Simulation summary

Mn impurity in NbSi<sub>2</sub> (space group P6<sub>2</sub>22) (Δμ<sub>i</sub> ≤ 0 and vacancy E<sub>f</sub> ≥ 0 as the only bounds on the rich limits, no limits from other compounds) was studied in RPBE on r2SCAN geometries (remark: the same calculation in r2SCAN missed its lab check; this route is in doubt), where its equilibrium E<sub>a</sub> for Nb-vacancy-assisted diffusion from the ground-state site, Nb-rich equals 8.92 eV and its activation energy for Nb-vacancy-mediated diffusion at equilibrium under Si-rich conditions, referenced to the most stable site equals 6.36 eV. La impurity in Nb<sub>2</sub>N (space group P-31m) (Δμ<sub>i</sub> ≤ 0 and vacancy E<sub>f</sub> ≥ 0 as the only bounds on the rich limits, no limits from other compounds) was studied in r2SCAN (remark: this method missed its lab check), where its equilibrium E<sub>a</sub> for Nb-vacancy-assisted diffusion from the ground-state site, Nb-rich equals 5.69 eV and its activation energy for Nb-vacancy-mediated diffusion at equilibrium under N-rich conditions, referenced to the most stable site equals 4.11 eV.